{"formula": "Sr2Ir2InSi", "sg": "P4mm", "xc": "DFT (LDA)", "electronic density of states near the Fermi level (within about 0.4 eV) [states/eV per atom]": 0.466}
{"formula": "BaCoGa4", "sg": "Pmma", "case": "neutral gallium on the cobalt site, 24-atom cell", "xc": "optPBE-vdW", "electronic density of states near the Fermi level (within about 0.4 eV) [states/eV per atom]": 0.388}
{"formula": "Ba2CuO3", "sg": "Immm", "case": "Be substituting for Cu, 1 in 5", "xc": "hybrid DFT (HSE06)", "remark": "doubtful: a missing or small moment may come from starting with too little spin, or none", "electronic density of states near the Fermi level (within about 0.4 eV) [states/eV per atom]": 0.004}
{"formula": "Si3Te4", "sg": "C2/m", "xc": "HSE03", "electronic density of states near the Fermi level (within about 0.4 eV) [states/eV per atom]": 0.294}
{"formula": "CaPdAu", "sg": "C2/m", "xc": "vdW-DF2", "electronic density of states near the Fermi level (within about 0.4 eV) [states/eV per atom]": 0.365}
{"formula": "Co7Cu", "sg": "Fm-3m", "xc": "DFT (LDA)", "electronic density of states near the Fermi level (within about 0.4 eV) [states/eV per atom]": 1.299, "spin polarization near EF [%]": -61.14, "largest local magnetic moment (spin contribution) [μ_B]": 1.587}
{"formula": "DyPtSb", "sg": "F-43m", "xc": "hybrid DFT (HSE06)", "electronic density of states near the Fermi level (within about 0.4 eV) [states/eV per atom]": 1.313, "spin polarization near EF [%]": -99.28, "largest local magnetic moment (spin contribution) [μ_B]": 5.015}
{"formula": "Ti5NbAl6", "sg": "Immm", "case": "neutral aluminum vacancy (next to 4 Al, 1 Nb and 7 Ti), 36-atom cell", "xc": "DFT-PBEsol", "electronic density of states near the Fermi level (within about 0.4 eV) [states/eV per atom]": 0.841}
{"formula": "Y2Nb2C3", "sg": "P-1", "xc": "vdW-DF3-opt1", "electronic density of states near the Fermi level (within about 0.4 eV) [states/eV per atom]": 0.483}
{"formula": "In6AlP3As4", "sg": "Cm", "xc": "DFT-PBEsol", "electronic density of states near the Fermi level (within about 0.4 eV) [states/eV per atom]": 0.441}
{"formula": "Ta3Mo", "sg": "Pmma", "case": "neutral tantalum vacancy (site 1 of 3), 32-atom cell", "xc": "SCAN+rVV10", "electronic density of states near the Fermi level (within about 0.4 eV) [states/eV per atom]": 1.016}
{"formula": "Hf3Zr6N", "sg": "Cmc21", "case": "F substituting for N, 1 in 4", "xc": "TM", "electronic density of states near the Fermi level (within about 0.4 eV) [states/eV per atom]": 0.823}
{"formula": "Zr6CN", "sg": "P-31c", "case": "neutral nitrogen self-interstitial, 32-atom cell", "xc": "HSE12", "electronic density of states near the Fermi level (within about 0.4 eV) [states/eV per atom]": 0.533}
{"formula": "Au5In3", "sg": "Cmcm", "xc": "DFT (r2SCAN)", "electronic density of states near the Fermi level (within about 0.4 eV) [states/eV per atom]": 0.311}
{"formula": "Cu3Au-type TiPt3", "case": "tantalum-on-titanium substitution, 1 in 8", "xc": "MS-B86bl", "electronic density of states near the Fermi level (within about 0.4 eV) [states/eV per atom]": 0.779}
{"formula": "Ga3AlN2Sb2", "sg": "P1", "case": "neutral Ga vacancy (site 1 of 6), 32-atom cell", "xc": "SCAN+rVV10", "electronic density of states near the Fermi level (within about 0.4 eV) [states/eV per atom]": 0.193}
{"formula": "TaSn4S7Se3", "sg": "P3m1", "xc": "HSE06+D3(BJ)", "electronic density of states near the Fermi level (within about 0.4 eV) [states/eV per atom]": 0.140}
{"formula": "Sc7CBr12", "sg": "R3", "case": "chlorine-on-bromine substitution (site 3 of 4), 1 in 24", "xc": "MS1", "electronic density of states near the Fermi level (within about 0.4 eV) [states/eV per atom]": 0.375}
{"formula": "Hf5Si3", "sg": "P6_3/mcm", "case": "gallium-on-silicon substitution, 1 in 12", "xc": "DFT (r2SCAN)", "electronic density of states near the Fermi level (within about 0.4 eV) [states/eV per atom]": 0.442}
{"formula": "SrHf3As4", "sg": "P63/mmc", "case": "neutral As vacancy (next to 3 Hf and 3 Sr), 48-atom cell", "xc": "BEEF-vdW", "electronic density of states near the Fermi level (within about 0.4 eV) [states/eV per atom]": 0.387}
{"formula": "Ni5GeSi", "sg": "P4/mmm", "xc": "HISS", "electronic density of states near the Fermi level (within about 0.4 eV) [states/eV per atom]": 0.167}
{"formula": "MnPt5P", "sg": "P4/mmm", "case": "cobalt-on-platinum substitution (11-fold site), 1 in 20", "xc": "DFT-PBEsol", "electronic density of states near the Fermi level (within about 0.4 eV) [states/eV per atom]": 0.546, "spin polarization near EF [%]": 26.16, "net spin magnetisation per cell [μ_B]": 18.13, "largest local magnetic moment (spin contribution) [μ_B]": 3.926}
{"formula": "Fe3CoNi12", "sg": "P4/mmm", "xc": "r2SCAN+rVV10", "electronic density of states near the Fermi level (within about 0.4 eV) [states/eV per atom]": 0.724, "spin polarization near EF [%]": -62.21, "largest local magnetic moment (spin contribution) [μ_B]": 3.201}
{"formula": "HfVS2Se2", "case": "neutral Se vacancy in a sheet, 36-atom cell", "xc": "DFT-PBEsol", "electronic density of states near the Fermi level (within about 0.4 eV) [states/eV per atom]": 0.427, "spin polarization near EF [%]": 45.04, "net spin magnetisation per cell [μ_B]": 7.595, "largest local magnetic moment (spin contribution) [μ_B]": 1.294}
{"formula": "ordered AgBr0.5Cl1.5", "sg": "Pm", "xc": "optB88-vdW", "electronic density of states near the Fermi level (within about 0.4 eV) [states/eV per atom]": 0.655}
{"formula": "MoPd6Al", "sg": "P4/mmm", "case": "lead-on-molybdenum substitution, 1 in 4", "xc": "DFT (LDA)", "electronic density of states near the Fermi level (within about 0.4 eV) [states/eV per atom]": 0.663, "net spin magnetisation per cell [μ_B]": 0.005, "largest local magnetic moment (spin contribution) [μ_B]": 0.001}
{"formula": "ordered Sc2Hf1.5Zr1.5Co2", "sg": "P-1", "xc": "hybrid DFT (HSE06)", "electronic density of states near the Fermi level (within about 0.4 eV) [states/eV per atom]": 0.815}
{"formula": "ordered Hf0.5Zr0.5Ni2", "sg": "F-43m", "case": "neutral nickel on the zirconium site, 24-atom cell", "xc": "hybrid DFT (HSE06)", "electronic density of states near the Fermi level (within about 0.4 eV) [states/eV per atom]": 0.515}
{"formula": "LaCu6Si2", "sg": "P4/mmm", "xc": "DFT (r2SCAN)", "electronic density of states near the Fermi level (within about 0.4 eV) [states/eV per atom]": 0.352}
{"formula": "CaNi4Ga8", "sg": "C2/m", "case": "germanium-on-gallium substitution (site 3 of 4), 1 in 16", "xc": "hybrid DFT (HSE06)", "electronic density of states near the Fermi level (within about 0.4 eV) [states/eV per atom]": 0.268}
{"formula": "TaMnGe", "sg": "P-62m", "xc": "DFT (r2SCAN)", "electronic density of states near the Fermi level (within about 0.4 eV) [states/eV per atom]": 0.702, "spin polarization near EF [%]": -24.08, "largest local magnetic moment (spin contribution) [μ_B]": 3.021}
{"formula": "YZnNiGe2", "sg": "I-4m2", "xc": "BEEF-vdW", "electronic density of states near the Fermi level (within about 0.4 eV) [states/eV per atom]": 0.257}